Computed values

Within r²SCAN, Lu2CoGa8 in No. 123 is found to have a heat of formation of -0.46 eV per atom.
Cs2NaCrCl6 in No. 225 was studied in HSE06, where its heat of formation equals -1.87 eV per atom.
27R-carborundum was studied in HSE06, where its heat of formation equals -0.28 eV per atom. Experiment gives SiC (β, cubic, F-43m) a formation enthalpy of -0.338 eV/atom (298 K).
Al4SnSb2Te in No. 121 was studied in r2SCAN+rVV10, where its heat of formation equals -0.19 eV per atom.